DFT results

With DFT (PBEsol), we obtain for cubic boron monophosphide (+2% axial strain in the [110] direction) a strain energy Es of 5.254 meV per atom and a uniaxial tensile stress (negative in compression) of 7.229 GPa.
With DFT (PBEsol), we obtain for Zr6AgGa (space group Pm-3) a V/N of 20 Å³ per atom.